bare Mo(110), F atom (bonded to 3 Mo of the surface; one of 2 alike) of reacted F2 (split into 2 × F (on Mo)), coverage 0.89 per nm² / r²SCAN+rVV10 (remark: other products may be lower) / shortest F–Mo bond length to the surface 2.12 Å / longest adsorbate–surface F–Mo bond 2.30 Å / z − z(top heavy atom of the adsorbate-free surface) 1.5 Å